In3Al3PAs5 [P1], neutral vacancy on the In sublattice (site 3 of 3), 36-atom cell, from the pure elements by SevenNet-l3i5+D3(BJ) (machine-learned potential) -> defect formation energy 1.71 eV
Pt4Ag5 [I4/mmm], neutral antisite Ag on the Pt sublattice, 27-atom cell, Ag-rich by r²SCAN -> defect formation energy -0.20 eV
α-cristobalite GeO2 [P41212], Ga-for-Ge substitution, 1 in 8 by PET-OMat-S (machine-learned potential) -> substitution energy 1.88 eV
Mg2IrInO6 [R3], Fe-for-Ir substitution, 1 in 4 by GGA-PBEsol (remark: not the ground state; doubtful: the cell isn't fully relaxed) -> substitution energy -1.33 eV
alpha-PbO [P4/nmm] by r²SCAN+rVV10 -> lattice constant a 3.979 Å, lattice constant c 5.011 Å [observed: a = 3.97 Å (tP4)]
TaWAs2 [Amm2] by PET-OMAD-S (machine-learned potential) -> volume 16.2 Å³ per atom
GaO [Imm2], (110) surface, 5.8 Å film by SG4 -> work function 4.92 eV
Ta6Mo5Co [Immm], (001) surface, 6.7 Å film by r²SCAN -> mean distance to the nearest neighbour 2.711 Å, distance between the film's outermost nuclei 4.519 Å, shortest distance between two atoms 2.692 Å